formula  functional  remark  d(Br–Si) at the transition state for the bond being cleaved [angstrom]  imaginary frequency of the transition state (magnitude, rigid slab) [1/cm]  net adsorbate charge at the transition state from Bader analysis [e]  ZPE difference between transition state and initial state [eV]
the reaction SiBr4* → SiBr3* + Br* on Mo/Si-terminated tetragonal MoSi2(110)  rev-vdW-DF2  the barrier may be too low, as DFT didn't follow the whole path  3.89  25  -0.92  0.00